* Si$_{4}$GeSn$_{3}$ (R3, #146): SCAN mean density of states in a window of roughly ±0.4 eV centred on E$_{F}$ 0.244 states/eV per atom
* Ag$_{5}$IrCa$_{6}$ (Cmmm, #65): r2SCAN meta-GGA mean density of states in a window of roughly ±0.4 eV centred on E$_{F}$ 0.548 states/eV per atom
* InCu$_{7}$ (Fm-3m, #225), neutral point defect $\mathrm{Vac_{In}}$, cell size N$_{atoms}$ = 32: r2SCAN+D3(BJ)-ATM mean density of states in a window of roughly ±0.4 eV centred on E$_{F}$ 0.283 states/eV per atom
* α-Nb$_{2}$C (Pnma, #62), point defect $\mathrm{Ge_{C}}$, 1/8 substitution: rev-vdW-DF2 mean density of states in a window of roughly ±0.4 eV centred on E$_{F}$ 0.554 states/eV per atom
* ZrHf$_{4}$Se$_{6}$Te$_{4}$ (P3m1, #156), neutral point defect $\mathrm{Vac_{Te}}$ (site 3 of 4), cell size N$_{atoms}$ = 45: r2SCAN+D3(BJ) mean density of states in a window of roughly ±0.4 eV centred on E$_{F}$ 0.272 states/eV per atom
* SnLa$_{6}$P$_{2}$Se$_{3}$ (P-1, #2), point defect $\mathrm{Te_{Se}}$ (site 1 of 2), 1/9 substitution: HISS mean density of states in a window of roughly ±0.4 eV centred on E$_{F}$ 0.283 states/eV per atom
* AlNb$_{14}$Ti (P4/mmm, #123), neutral point defect $\mathrm{Vac_{Nb}}$ (site 3 of 5), cell size N$_{atoms}$ = 32: r2SCAN meta-GGA mean density of states in a window of roughly ±0.4 eV centred on E$_{F}$ 1.175 states/eV per atom
* Ba2Pd4Sn3Bi (P-4m2), Mg substituting for Sn (4-fold site), 1 in 9: r2SCAN meta-GGA mean density of states in a window of roughly ±0.4 eV centred on E$_{F}$ 0.496 states/eV per atom